Computed values

| formula | symmetry | method | density of states N(E) averaged over approximately E_F ± 0.4 eV [states/eV per atom] |
|---|---|---|---|
| V3S4 | P63/m | HSE06 | 0.244 |